DFT results

Compound, Functional, Magnitude of the imaginary frequency at the transition state [cm-1], C···H separation in the TS structure for the bond undergoing scission [Å], Si···N separation in the TS structure for the bond undergoing scission [Å], Transition-state Si-H bond length (bond being formed) [Å]
gas-phase reaction SiMe3(NEtMe) → SiHMe3 + MeN=CHMe, PBE0-D3(BJ), 634, 2.041, 1.877, 1.793